Computed values

NbRhP (Pnma), neutral vacant P site (VP), 24 atoms/cell / r²SCAN / mean outward displacement of first-shell atoms from the defect site: -0.073 Å / displacement d_max of the most displaced host atom: 0.180 Å
Ni6Co3Cu2Al (Immm) / EAM (force field) / B0: 151 GPa
Ti2IrPtCu2Al2 (P-4m2), neutral Cu vacancy (site 1 of 2), 32-atom cell / PBEsol / density of states within about 0.4 eV of the Fermi energy: 0.576 states/eV per atom
Y2PdAs2 (P6_3mc), substitutional Pt impurity at the Pd site (PtPd), 1 out of 8 / r2SCAN+rVV10 / energy of substitution: -0.1 eV
Ca3SiO (Imma), substitutional Hf impurity at the Ca site (HfCa) (10-fold site), 1 out of 18 / GAM (remark: doubtful: it includes the strain energy of another functional's geometry) / energy of substitution: 1.7 eV
Mn2Co4Ga2C(101) surface (I4/mmm), 16.8 Å thick film / PBEsol / electron work function: 4.9 eV
Cu8Al3 (C2/m) / vdW-DF3-opt2 / density of states within about 0.4 eV of the Fermi energy: 0.274 states/eV per atom
V2Se3 (Cm), (010) surface, 10.3 Å film / MACE-MPA-0 (machine-learned potential) / E_surf: 0.2 J/m^2
ScCoZn (P31m) / PBEsol / density of states within about 0.4 eV of the Fermi energy: 0.756 states/eV per atom
Pt2Pd3Cu (P4/mmm), (101) surface, 10.7 Å film / PBEsol / E_surf: 2.0 J/m^2
Ca2MnSnSe4 (P2/m), neutral vacant Mn site (VMn), 32 atoms/cell / LDA (remark: doubtful: the moment doesn't fit the electron count, so bands are partly filled on this k-mesh) / net spin magnetization integrated over the cell: 13.14 μ_B / maximum atom-resolved spin moment: 4.210 μ_B
CsICl6(11-20) surface (R-3m), 10.0 Å thick film / LDA / E_surf: 0.1 J/m^2
Pt4SSe3Te4 (Pm) / rev-vdW-DF2 / density of states within about 0.4 eV of the Fermi energy: 0.349 states/eV per atom
SrCaAuO2Cl (P2/m) / DD-RSH-CAM / computed band gap: 5.3 eV
Rb2KOCl (Cmcm) / LDA / computed widest DOS gap near the Fermi level EF: 1.006 eV / computed HOMO-LUMO gap: 1.006 eV
Ge6Si5C (Pmm2) / r²SCAN / density of states within about 0.4 eV of the Fermi energy: 0.063 states/eV per atom
Ba2Ir3O8(110) surface (C2/m), 11.1 Å thick film / HSE06 / computed band gap: 0.5 eV
K3ZnF6 (I4/m), substitutional Ba impurity at the K site (BaK) (8-fold site), 1 out of 9 / MS-PBEl / density of states within about 0.4 eV of the Fermi energy: 0.524 states/eV per atom
CdHgSeTe (R3m), neutral Hg vacancy, 28-atom cell, from the pure elements / PBEsol / E_f: 2.0 eV
ScIn4N5 (Cm), substitutional Si impurity at the In site (SiIn) (site 4 of 4), 1 out of 12 / r2SCAN+D3(BJ) / energy of substitution: -2.1 eV
YAsSe(010) surface (Pnma), 9.6 Å thick film / r²SCAN / E_surf: 1.3 J/m^2
Sr2CaMg3, (110)-oriented slab, film thickness ~9 Å, plane indexed on the ordered lattice, Na replacing the outermost Ca atoms / HSE06 / density of states within about 0.2 eV of the Fermi energy: 0.743 states/eV per atom
SrCo4O8 (R-3m), neutral interstitial Co (Co_i), 26 atoms/cell / HSE06 / density of states within about 0.4 eV of the Fermi energy: 0.181 states/eV per atom / spin polarisation of the electronic states near the Fermi level: -3.18 % / net spin magnetization integrated over the cell: 4.89 μ_B / maximum atom-resolved spin moment: 2.599 μ_B
Ti2RuFe2IrZn2 (P-4m2) / PBEsol+DMFT / largest screened d-shell local moment in the paramagnetic phase: 1.283 μ_B / largest unscreened (instantaneous) d-shell local moment: 2.065 μ_B / effective mass enhancement: 1.896